We ran r2SCAN on Gd2Ge2O7 (P41212) (at 600 K) and found that its lattice contribution to the thermal conductivity parallel to a is 1.8 W/m-K, its phonon thermal conductivity along b is 1.8 W/m-K and its κ_lat (c axis) is 2.1 W/m-K. When ZnInGaTe4 (I-4) (at 300 K) is calculated with r²SCAN+rVV10, the κ_lat is 4.3 W/m-K, the monoisotopic lattice thermal conductivity is 4.4 W/m-K, the lattice contribution to the thermal conductivity with 100 nm grains is 2.5 W/m-K, the thermal diffusivity α (lattice only) is 3.4 mm²/s, the isochoric heat capacity Cv is 1.27 MJ/(m³ K) and the heat-capacity-weighted phonon–phonon linewidth in per cent of frequency is 0.95.